Relaxed structures from a DFT study of Ti at the coincidence interface of Rh(111) with Al-terminated α-Al2O3(0001)

They can include metastable forms and reference structures, such as a clean host or a free molecule. Learned potentials proposed many of the starting structures, and made any amorphous part.

A periodic cell (Al32O48Rh83Ti), relaxed in r2SCAN with the first 28 atoms held:
164
Lattice="8.0621 4.6547 0 -8.0621 4.6547 0 0 0 24.9" pbc="T T T"
O 1.308 0.843 20.363
O 2.65 3.04 20.363
O 0.077 3.103 20.363
O -2.723 3.17 20.363
O 5.339 3.17 20.363
O -3.954 5.43 20.363
O -1.381 5.367 20.363
O 4.108 5.43 20.363
O 6.681 5.367 20.363
O 1.308 5.498 20.363
O 2.65 7.694 20.363
O 0.077 7.758 20.363
Al -1.342 2.329 20.955
Al -5.374 4.656 20.955
Al 2.689 4.656 20.955
Al -1.342 6.983 20.955
Rh 0.012 1.549 23.277
Rh 2.687 1.564 23.277
Rh -4.019 3.876 23.277
Rh -1.344 3.892 23.277
Rh 1.336 3.872 23.277
Rh 4.043 3.876 23.277
Rh 6.718 3.892 23.277
Rh -2.695 6.2 23.277
Rh 0.012 6.203 23.277
Rh 2.687 6.219 23.277
Rh 5.367 6.2 23.277
Rh 1.336 8.527 23.277
Rh -1.343 0.789 0.54
Rh -5.373 3.116 0.541
Rh -2.679 3.096 0.54
Rh -0.013 3.099 0.541
Rh 2.688 3.118 0.542
Rh -6.71 5.424 0.543
Rh -4.042 5.427 0.541
Rh -1.344 5.443 0.542
Rh 1.353 5.423 0.542
Rh 4.019 5.427 0.54
Rh -2.678 7.753 0.542
Rh -0.012 7.755 0.542
Rh 0.002 0.001 2.715
Rh -4.031 2.329 2.712
Rh -1.345 2.329 2.73
Rh 1.343 2.33 2.707
Rh 4.03 2.332 2.71
Rh -5.374 4.658 2.728
Rh -2.689 4.66 2.712
Rh -0.002 4.656 2.711
Rh 2.684 4.656 2.733
Rh 5.375 4.658 2.709
Rh -1.344 6.985 2.728
Rh 1.343 6.983 2.707
Rh -2.69 1.555 4.926
Rh -0.002 1.552 4.916
Rh 2.687 1.556 4.917
Rh -6.717 3.88 4.921
Rh -4.031 3.881 4.916
Rh -1.349 3.881 4.919
Rh 1.34 3.882 4.921
Rh 4.03 3.885 4.919
Rh 6.718 3.884 4.917
Rh -2.689 6.21 4.921
Rh -0.001 6.208 4.917
Rh 2.686 6.21 4.916
Rh -1.348 0.782 7.122
Rh 1.341 0.783 7.121
Rh -5.384 3.112 7.102
Rh -2.692 3.103 7.129
Rh 0.005 3.112 7.096
Rh 2.694 3.111 7.12
Rh -4.036 5.428 7.124
Rh -1.344 5.427 7.122
Rh 1.347 5.44 7.123
Rh 4.03 5.439 7.129
Rh -2.689 7.75 7.096
Rh -0.007 7.763 7.122
Rh -0.004 0.006 9.308
Rh -1.375 2.317 9.321
Rh 1.337 2.336 9.262
Rh 4.035 2.334 9.305
Rh -5.369 4.649 9.3
Rh -2.701 4.647 9.296
Rh -0.002 4.651 9.305
Rh 2.688 4.676 9.306
Rh 5.372 4.69 9.304
Rh -1.352 6.988 9.278
Rh 1.354 6.984 9.287
Rh -4.019 2.323 9.372
Rh -0.024 1.626 11.448
Rh 1.414 3.835 11.44
Rh 6.642 3.871 11.447
Rh -2.616 6.167 11.442
Rh -6.643 3.836 11.459
Rh -1.444 3.828 11.469
Rh -4.024 3.885 11.549
Rh 4.03 3.992 11.463
Rh -5.438 6.166 11.456
Rh 2.688 6.203 11.549
Rh 0.009 6.285 11.454
Ti 5.399 6.188 11.699
Al 4.033 2.333 13.337
Al -8.051 4.656 13.341
Al 0.012 4.653 13.335
O 5.426 6.175 13.711
O 0.052 1.645 13.845
O 2.583 1.559 13.843
O -1.441 3.869 13.82
O 6.625 3.865 13.835
O -4.008 3.964 13.78
O 4.079 3.982 13.827
O -2.613 6.145 13.826
O 2.611 6.189 13.781
O 0.026 6.304 13.823
O 1.409 8.454 13.84
O 1.399 3.786 13.852
Al -4.042 2.34 14.486
Al 2.671 4.64 14.747
Al -5.38 4.687 14.748
Al -1.309 2.332 14.755
Al -1.338 6.982 14.786
Al 5.417 4.617 15.011
Al -2.688 4.708 14.981
Al 1.306 6.961 14.989
Al 1.349 2.332 15.055
O -2.73 3.023 15.824
O -5.284 3.107 15.849
O 4.002 5.518 15.826
O -1.346 0.891 15.977
O -0.117 3.047 16.005
O 2.704 3.241 16.003
O -6.608 5.361 16.003
O -4.125 5.379 15.988
O 1.445 5.377 15.991
O -1.354 5.527 15.982
O -2.594 7.717 15.99
O -0.077 7.699 15.986
Al 4.046 2.344 16.913
Al -0.022 4.662 16.909
Al 0.012 9.288 16.908
Al -4.028 2.329 17.04
Al -1.287 2.294 17.415
Al 2.627 4.625 17.414
Al -5.367 4.717 17.406
Al -1.342 6.982 17.396
O 0.049 1.421 18.191
O -2.772 1.601 18.178
O 2.778 1.657 18.193
O -4.025 3.778 18.18
O 4.054 3.808 18.161
O -1.291 3.936 18.161
O 1.206 3.902 18.194
O 6.812 3.952 18.183
O 0.017 6.092 18.185
O -2.793 6.252 18.186
O 2.778 6.257 18.18
O 1.272 8.553 18.161
Al 1.346 2.328 19.273
Al -2.685 4.661 19.257
Al 5.38 4.651 19.257
Al 1.34 6.982 19.256
Al -4.03 2.328 19.548
Al 4.034 2.331 19.505
Al -8.059 4.653 19.503
Al -0.002 4.656 19.505
